First-principles data

| formula | space group | system | method | average displacement of first-nearest-neighbor atoms away from the defect site [Å] | maximum host-atom displacement [Å] |
|---|---|---|---|---|---|
| TaTiGe | P31m, no. 157 | neutral tantalum vacancy (V<sub>Ta</sub>), simulation box of 27 atoms | r²SCAN | -0.043 | 0.110 |
| Zn<sub>3</sub>Hg<sub>3</sub>S<sub>2</sub>Se<sub>4</sub> | P3m1, no. 156 | neutral mercury-on-zinc antisite (Hg<sub>Zn</sub>) (site 3 of 3), simulation box of 48 atoms | HSE | 0.145 | 0.180 |